Calculated properties

Formula  Case  Method  Remark  Result
AlSb  Ta at the Al position, neutral defect with 2 unpaired electrons, concentration 1 × 10²⁰ cm⁻³  PBEsol (partly with r2SCAN force constants) + T-matrix and Boltzmann transport  the same calculation in r2SCAN missed its lab check; leaves out scattering by the defect's spin or reorientation  κ_lat(200 K) 23.7 W/mK; κ_lat(400 K) 13.8 W/mK; κ_lat(600 K) 9.81 W/mK
GaSb (space group F-43m) doped with 5.5×10²⁰ cm⁻³ C occupying 3.12% of the Sb sublattice  neutral dopant superlattice, r2SCAN+rVV10 cell parameters of the undoped host  r²SCAN  not checked against measurements  difference in Fermi level depth in the valence band (with SOC minus without, undoped host, rigid bands, equal hole count) 0.173 eV
low quartz (SiO₂)  interstitial Li adjacent to B at the Si position, most stable geometry for each charge state  HSE06  the supercell may bias an open shell's anisotropy; not checked against measurements  lowest eigenvalue of the elastic dipole tensor in charge state +1, with the Fermi level at the VBM (positive for lattice expansion) -4.3 eV; intermediate principal double-force moment of the defect (elastic dipole, positive = expansive), charge +1, Fermi level at the top of the valence band -2.9 eV; largest principal value of the elastic dipole tensor in charge state +1 with the Fermi level at the VBM (positive for lattice expansion) 7.5 eV
cleavage of the W(CO)₃–PH₃ bond in gas-phase W(CO)₃(PH₃)  -  CCSD(T)//ωB97X-D3(BJ)  not checked against measurements  bond dissociation energy D_0 1.53 eV